First-principles data

compound  symmetry  system  theory  remark  result
gaseous CuCp(thf)  -  name: (cyclopentadienyl)(tetrahydrofuran)copper  PBE0-D3(BJ)//ωB97X-D3(BJ)  not checked against measurements; the ion is at best metastable; a dipole-bound anion wouldn't show in this basis  EA_ad (anion is a loosely bound fragment complex) 0.08 eV
reaction 3 Al(CH3CH(CH2)CH3)3(g) + Ir(CH2CHCH2)(CO)3(g) → IrAl3(s) + 9 CH3C(CH2)CH3(g) + 3/2 C2H2(g) + 3 CO(g) + 11/2 H2(g)  -  -  rev-vdW-DF2  this method missed its lab check, putting depositions too far uphill  ΔE_elec of reaction 8.93 eV; ΔG_rxn (200 °C, each gas at 1 bar) -3.15 eV; ΔG_rxn (300 °C, each gas at 1 bar) -5.30 eV; ΔG_rxn (400 °C, each gas at 1 bar) -7.46 eV
InF₃(s)  R-3c  etch reaction InF3(s) + 3 HCOOH(g) → In(HCOO)3(g) + 3 HF(g)  HSE06-D3(BJ)//r2SCAN+rVV10  only r2SCAN+rVV10 has a lab check's verdict  net reaction energy per atom removed 1.94 eV
Ni₂Si (dinickel silicide)  Pnma  C at a vacancy trap on the Si sublattice  RPBE on rescaled r2SCAN geometries  not checked against measurements  common logarithm of the vacancy content per matrix atom that puts half of the C in C–vacancy complexes at 100 °C -16.3; common logarithm of the vacancy content per matrix atom that puts half of the C in C–vacancy complexes at 400 °C -9.5; common logarithm of the vacancy content per matrix atom that puts half of the C in C–vacancy complexes at 800 °C -6.3